Computed values

Formula  Space group  System  Functional  Remark  Result
Ti₂CAs  No. 194  -  SevenNet-0 (machine-learned potential)  -  C44 101.4 GPa; νH 0.330; longitudinal acoustic velocity (polycrystalline average) 6.565 km s⁻¹; transverse acoustic velocity vT in polycrystalline form 3.304 km s⁻¹; elastic Debye temperature θD 463.4 K
Au₄Ge₄BiSb₃  No. 156  -  PBEsol  -  DOS within ~0.4 eV of EF 0.449 states/eV per atom; highest Γ-point phonon frequency of the simulation cell 157.8 cm^-1; E_mix (ref. AuGeBi and AuGeSb, both P3m1) 3.456 meV per atom
ordered In₀.₄Ga₀.₂Al₀.₄As  No. 119  lattice fixed to that of In₂GaAl₂P₅  DD-r2SCANH+SOC  -  calculated VBM–CBM gap 1.89 eV
Ba2AgAsO6  I4/m  -  r2SCAN  doubtful  harmonic average of the effective mass of holes over crystal directions 2.831 m₀